Computed values

formula; symmetry; functional; calculated band-gap energy [eV]
monoclinic La2LiO6Ta; P2_1/c; PBE0; 6.40